monoclinic Rb2VSe5 (space group C2), (001) face, slab thickness = 4.9 Å by DFT-HSE06 (remark: not the ground state) → largest spin moment on one atom 1.140 μB